Relaxed structures from a DFT study of In at the Σ11 (113)[1-10] symmetric tilt grain boundary in fcc Rh

They can include metastable forms and reference structures, such as a clean host or a free molecule. Learned potentials proposed many of the starting structures, and made any amorphous part.

A slab (InRh168), relaxed in r2SCAN with the first 21 atoms held:
169
Lattice="9.4061 4.4566 0 0 8.9132 0 0 0 39.15" pbc="T T F"
Rh 1.341 5.662 18.885
Rh 4.028 5.662 18.885
Rh 6.716 5.662 18.885
Rh 9.403 5.662 18.885
Rh 2.685 10.119 18.885
Rh 5.372 10.119 18.885
Rh 8.059 10.119 18.885
Rh 1.341 3.236 20.149
Rh 4.028 3.236 20.149
Rh 6.716 3.236 20.149
Rh 2.685 7.693 20.149
Rh 5.372 7.693 20.149
Rh 8.059 7.693 20.149
Rh 9.403 12.149 20.149
Rh 1.341 5.663 21.413
Rh 4.028 5.664 21.413
Rh 6.716 5.664 21.413
Rh 9.403 5.664 21.413
Rh 2.685 10.12 21.413
Rh 5.372 10.12 21.413
Rh 8.059 10.12 21.413
In 2.682 3.669 5.137
Rh 1.326 5.7 6.448
Rh 4.04 5.699 6.447
Rh 2.684 10.144 6.417
Rh 6.713 5.688 6.473
Rh 9.384 5.686 6.463
Rh 5.388 10.143 6.463
Rh 8.059 10.145 6.472
Rh 6.729 3.244 7.442
Rh 2.683 7.702 7.434
Rh 5.372 7.71 7.445
Rh 8.045 7.701 7.443
Rh 9.402 12.167 7.445
Rh 1.304 3.235 7.472
Rh 4.063 3.235 7.471
Rh 1.342 0.789 8.633
Rh 0 5.236 8.643
Rh 2.683 5.237 8.634
Rh 5.366 5.236 8.643
Rh 8.058 5.241 8.643
Rh 4.025 9.702 8.633
Rh 6.715 9.698 8.643
Rh 2.683 2.825 9.779
Rh 5.381 2.823 9.792
Rh 1.339 7.284 9.769
Rh 4.026 7.283 9.769
Rh 6.711 7.282 9.777
Rh 9.391 7.28 9.792
Rh 8.061 11.739 9.777
Rh 1.342 4.855 10.91
Rh 4.025 4.855 10.91
Rh 6.714 4.856 10.92
Rh 9.401 4.853 10.915
Rh 2.684 9.315 10.903
Rh 5.372 9.31 10.915
Rh 8.059 9.312 10.92
Rh 2.683 6.884 12.048
Rh 1.338 2.425 12.056
Rh 4.028 2.425 12.056
Rh 5.369 6.88 12.051
Rh 8.055 6.881 12.057
Rh 6.716 11.338 12.057
Rh 9.402 11.337 12.051
Rh 2.683 4.452 13.217
Rh 5.367 4.451 13.218
Rh 8.059 4.451 13.213
Rh 1.341 8.907 13.214
Rh 4.024 8.908 13.214
Rh 6.712 8.908 13.213
Rh 9.404 8.908 13.218
Rh 2.682 2.02 14.352
Rh 1.34 6.477 14.351
Rh 4.025 6.477 14.351
Rh 6.712 6.476 14.352
Rh 9.401 6.477 14.353
Rh 5.37 10.934 14.353
Rh 8.058 10.933 14.352
Rh 1.339 4.044 15.504
Rh 4.027 4.044 15.504
Rh 6.715 4.045 15.504
Rh 2.683 8.501 15.502
Rh 5.371 8.5 15.503
Rh 8.057 8.501 15.504
Rh 9.402 12.956 15.503
Rh 1.339 1.62 16.642
Rh 2.683 6.077 16.642
Rh 5.371 6.077 16.642
Rh 8.059 6.077 16.641
Rh 4.028 10.533 16.641
Rh 6.715 10.534 16.641
Rh 9.402 10.533 16.642
Rh 2.683 3.642 17.822
Rh 5.37 3.642 17.823
Rh 1.34 8.099 17.822
Rh 4.027 8.099 17.822
Rh 6.714 8.099 17.82
Rh 9.402 8.099 17.823
Rh 8.059 12.556 17.82
Rh 2.683 3.643 22.473
Rh 5.37 3.644 22.473
Rh 1.34 8.1 22.473
Rh 4.027 8.1 22.473
Rh 6.714 8.1 22.473
Rh 9.402 8.101 22.473
Rh 8.058 12.557 22.472
Rh 1.34 1.623 23.656
Rh 2.683 6.079 23.656
Rh 5.371 6.079 23.655
Rh 8.058 6.079 23.655
Rh 4.027 10.536 23.656
Rh 6.715 10.536 23.655
Rh 9.402 10.536 23.655
Rh 1.339 4.048 24.797
Rh 4.027 4.048 24.797
Rh 6.714 4.048 24.797
Rh 2.683 8.505 24.797
Rh 5.371 8.505 24.797
Rh 8.058 8.505 24.797
Rh 9.402 12.961 24.797
Rh 2.683 2.023 25.936
Rh 1.339 6.479 25.936
Rh 4.026 6.479 25.936
Rh 6.713 6.479 25.936
Rh 9.401 6.479 25.935
Rh 5.37 10.936 25.936
Rh 8.057 10.936 25.936
Rh 2.683 4.454 27.097
Rh 5.37 4.454 27.096
Rh 8.057 4.454 27.096
Rh 1.339 8.91 27.096
Rh 4.026 8.91 27.097
Rh 6.714 8.91 27.097
Rh 9.401 8.91 27.097
Rh 1.34 2.428 28.241
Rh 4.027 2.428 28.241
Rh 2.683 6.885 28.241
Rh 5.371 6.885 28.241
Rh 8.058 6.885 28.241
Rh 6.715 11.341 28.241
Rh 9.402 11.341 28.241
Rh 1.339 4.855 29.371
Rh 4.027 4.855 29.371
Rh 6.714 4.855 29.371
Rh 9.402 4.855 29.371
Rh 2.683 9.312 29.371
Rh 5.371 9.312 29.371
Rh 8.058 9.312 29.371
Rh 2.683 2.81 30.505
Rh 5.37 2.81 30.505
Rh 1.339 7.267 30.505
Rh 4.027 7.267 30.505
Rh 6.714 7.267 30.505
Rh 9.402 7.267 30.505
Rh 8.058 11.723 30.505
Rh 1.34 0.817 31.71
Rh 2.684 5.273 31.71
Rh 5.371 5.273 31.71
Rh 8.059 5.273 31.71
Rh 4.028 9.73 31.71
Rh 6.715 9.73 31.71
Rh 9.402 9.73 31.71
Rh 1.338 3.262 32.673
Rh 4.026 3.262 32.673
Rh 6.713 3.263 32.673
Rh 2.682 7.719 32.673
Rh 5.37 7.719 32.673
Rh 8.057 7.719 32.673
Rh 9.401 12.176 32.673

A slab (InRh167), relaxed in r2SCAN with the first 21 atoms held:
168
Lattice="9.4061 4.4566 0 0 8.9132 0 0 0 39.15" pbc="T T F"
Rh 1.341 5.662 18.885
Rh 4.028 5.662 18.885
Rh 6.716 5.662 18.885
Rh 9.403 5.662 18.885
Rh 2.685 10.119 18.885
Rh 5.372 10.119 18.885
Rh 8.059 10.119 18.885
Rh 1.341 3.236 20.149
Rh 4.028 3.236 20.149
Rh 6.716 3.236 20.149
Rh 2.685 7.693 20.149
Rh 5.372 7.693 20.149
Rh 8.059 7.693 20.149
Rh 9.403 12.149 20.149
Rh 1.341 5.663 21.413
Rh 4.028 5.664 21.413
Rh 6.716 5.664 21.413
Rh 9.403 5.664 21.413
Rh 2.685 10.12 21.413
Rh 5.372 10.12 21.413
Rh 8.059 10.12 21.413
Rh 1.34 5.703 6.48
Rh 4.027 5.703 6.48
Rh 6.715 5.703 6.48
Rh 9.402 5.703 6.48
Rh 2.684 10.16 6.48
Rh 5.371 10.16 6.48
Rh 8.058 10.16 6.48
Rh 1.341 3.258 7.443
Rh 4.029 3.258 7.443
Rh 6.716 3.258 7.443
Rh 2.685 7.715 7.443
Rh 5.373 7.715 7.443
Rh 8.06 7.715 7.443
Rh 9.404 12.171 7.443
Rh 1.341 0.793 8.649
Rh 2.684 5.25 8.649
Rh 5.372 5.249 8.649
Rh 8.059 5.25 8.649
Rh 4.028 9.706 8.649
Rh 6.716 9.706 8.649
Rh 9.403 9.706 8.649
Rh 2.684 2.838 9.778
Rh 5.372 2.838 9.778
Rh 1.34 7.294 9.778
Rh 4.028 7.294 9.778
Rh 6.715 7.294 9.778
Rh 9.403 7.294 9.778
Rh 8.059 11.751 9.778
Rh 1.341 4.866 10.914
Rh 4.029 4.866 10.914
Rh 6.716 4.866 10.914
Rh 9.403 4.866 10.914
Rh 2.685 9.323 10.914
Rh 5.372 9.323 10.914
Rh 8.06 9.323 10.914
Rh 1.34 2.435 12.053
Rh 4.027 2.435 12.053
Rh 2.684 6.891 12.053
Rh 5.371 6.891 12.053
Rh 8.059 6.891 12.053
Rh 6.715 11.348 12.053
Rh 9.402 11.348 12.053
Rh 2.683 4.459 13.218
Rh 5.371 4.459 13.218
Rh 8.058 4.46 13.218
Rh 1.34 8.916 13.218
Rh 4.027 8.916 13.218
Rh 6.715 8.916 13.218
Rh 9.402 8.916 13.218
Rh 2.683 2.027 14.352
Rh 1.34 6.484 14.352
Rh 4.027 6.484 14.352
Rh 6.715 6.484 14.352
Rh 9.402 6.484 14.352
Rh 5.371 10.941 14.352
Rh 8.058 10.941 14.352
Rh 1.34 4.049 15.506
Rh 4.027 4.049 15.505
Rh 6.715 4.049 15.505
Rh 2.684 8.506 15.505
Rh 5.371 8.506 15.505
Rh 8.059 8.506 15.505
Rh 9.402 12.962 15.505
Rh 1.34 1.624 16.643
Rh 2.684 6.081 16.643
Rh 5.371 6.081 16.642
Rh 8.059 6.081 16.642
Rh 4.028 10.537 16.642
Rh 6.715 10.537 16.642
Rh 9.402 10.537 16.643
Rh 2.684 3.644 17.821
Rh 5.371 3.644 17.822
Rh 1.34 8.101 17.822
Rh 4.027 8.101 17.822
Rh 6.715 8.101 17.822
Rh 9.402 8.1 17.822
Rh 8.059 12.557 17.822
Rh 2.684 3.645 22.473
Rh 5.373 3.646 22.477
Rh 1.34 8.102 22.471
Rh 4.027 8.101 22.473
Rh 6.712 8.102 22.477
Rh 9.401 8.101 22.473
Rh 8.059 12.558 22.472
Rh 1.34 1.625 23.656
Rh 2.683 6.082 23.655
Rh 5.371 6.082 23.654
Rh 8.059 6.082 23.654
Rh 4.027 10.539 23.654
Rh 6.715 10.539 23.654
Rh 9.403 10.539 23.654
Rh 4.028 4.05 24.795
Rh 1.34 4.052 24.796
Rh 6.721 4.053 24.8
Rh 2.681 8.508 24.797
Rh 5.365 8.509 24.801
Rh 8.058 8.507 24.795
Rh 9.404 12.965 24.797
Rh 2.682 2.026 25.938
Rh 1.339 6.487 25.939
Rh 4.024 6.483 25.933
Rh 6.714 6.485 25.936
Rh 9.403 6.483 25.937
Rh 5.37 10.942 25.936
Rh 8.06 10.939 25.933
Rh 2.683 4.457 27.092
Rh 5.368 4.458 27.089
Rh 8.051 4.457 27.087
Rh 1.339 8.921 27.104
Rh 4.033 8.914 27.086
Rh 6.716 8.915 27.089
Rh 9.402 8.913 27.092
Rh 4.024 2.433 28.243
Rh 2.683 6.896 28.239
Rh 5.372 6.885 28.242
Rh 8.061 6.888 28.243
Rh 6.713 11.341 28.241
Rh 9.402 11.353 28.239
Rh 1.339 2.438 28.262
Rh 0.005 0.41 29.379
Rh 1.34 4.87 29.361
Rh 4.03 4.862 29.356
Rh 6.719 4.859 29.362
Rh 2.675 9.323 29.379
Rh 5.367 9.315 29.361
Rh 8.056 9.319 29.355
Rh 2.683 2.83 30.521
Rh 5.366 2.812 30.505
Rh 1.339 7.295 30.525
Rh 4.019 7.292 30.505
Rh 6.72 7.268 30.505
Rh 9.402 7.286 30.521
Rh 8.066 11.748 30.505
Rh 2.712 5.284 31.654
Rh 5.361 5.274 31.701
Rh 8.021 5.257 31.699
Rh 4.065 9.715 31.699
Rh 6.726 9.73 31.701
Rh 9.375 9.74 31.654
In 1.34 0.886 32.12
Rh 4.013 3.272 32.683
Rh 6.695 3.256 32.678
Rh 2.737 7.609 32.743
Rh 5.39 7.714 32.678
Rh 8.072 7.729 32.683
Rh 9.349 12.066 32.743
Rh 1.339 3.447 32.758
